Calculated properties

## Au3SnSb2(100) surface [I4/mmm, tetragonal], 4.0 Å thick film
HISS results
N(E) within ~0.2 eV of EF: 0.348 states/eV per atom

## Fe4Co [P-3m1], (0001) surface, 19.2 Å film
r²SCAN results
E_vac − EF: 5.24 eV

## InGa3Al4Se8 [P3m1, trigonal], neutral Ga vacancy defect (site 3 of 3), supercell size: 48 atoms, reference: pure elements
GAM results
remark: doubtful: it includes the strain energy of another functional's geometry
defect formation energy: 1.42 eV

## Ir2Si(100) surface [Pnma, orthorhombic], 5.3 Å thick film
LDA results
remark: doubtful: it includes the strain energy of another functional's geometry
surface energy per unit area: 3.07 J/m2

## In3Al2Sb5(100) surface [Imm2, orthorhombic], 9.0 Å thick film
r²SCAN results
conduction band minimum below the vacuum level: 3.88 eV

## Cs2Cd2SPo2 [C2/m], neutral Cd-on-Po antisite, 28-atom cell, from the pure elements
PET-MAD-S 1.6 (machine-learned potential) results
defect formation energy: 2.49 eV

## Ta6RhPt5 [Immm], (001) surface, 5.9 Å film
r2SCAN+SOC results
remark: doubtful: it includes the strain energy of another functional's geometry
surface energy per unit area: 2.69 J/m2

## MgCd5S4Te2 [P3m1]
r²SCAN results
computed largest spacing between adjacent energy levels near the Fermi level: 0.371 eV
computed E_LUMO − E_HOMO: 0.371 eV